Computed values

formula & symmetry & case & method & result \\
\hline
Nb2Mn3Pt & R-3m & palladium-on-platinum substitution, 1 in 4 & SevenNet-0 (machine-learned potential) & substitution energy 0.8 eV \\
CaRh2B2(010) surface & Fddd & 4.6 Å film & HSE06 & calculated bandgap 0.0 eV \\